Computed values

Cs2O, (11-20) film, about 8 Å thick, with Rb for the outermost Cs; HSE06@PBE; E_vac − E_VBM 2.95 eV
W3S5Te [Cm], free-standing 2D crystal, 2-layer-thick film; revPBE (remark: doubtful); E_vac − E_VBM 4.12 eV
BiSbSTe2 [R3m], free-standing 2D crystal, 3-layer-thick film; PBE+D3(BJ) (remark: doubtful); E_vac − E_VBM 4.76 eV
InSb3SeTe5 [Pm], free-standing 2D crystal, 2-layer-thick film; PBE+D3(BJ) (remark: doubtful); E_vac − E_VBM 4.68 eV
In4TeSe2S [Cm], free-standing 2D crystal, 2-layer-thick film; HSE06@PBE (remark: doubtful); E_vac − E_VBM 5.70 eV
ordered PbSe0.8Te0.2 [C2/m], (100) face, thickness t = 18.9 Å; optB86b-vdW; E_vac − E_VBM 4.62 eV
2H-AlP, (10-10) face, thickness t = 6.7 Å; DFT-r2SCAN; E_vac − E_VBM 5.99 eV
In3Al3SbP2As3 [P31m], (10-10) surface, 18.6 Å film; DFT-r2SCAN; E_vac − E_VBM 5.14 eV